First-principles data

PBEsol+D3(BJ) run on Li2Ga2S3Te (C2) finished: hole effective mass (harmonic mean over directions) = 0.527 m_0